MgO (Fm3̄m), lithium–lithium defect pair (Li_{Mg}–Li_{Mg}), charge -1, spin 1/2, about C2v symmetry, nucleus: Mg with 6 O at 2.06 to 2.14 Å, 4.78 Å from the atom with the most spin, mean of 2 alike by PBEsol on HSE06 geometries (remark: HSE06, which gave the structure, may spread the hole too far) -> quadrupole coupling eQVzz/h of ²⁵Mg -1.55 MHz, net spin on the atom (in its Voronoi cell) 0.001 electrons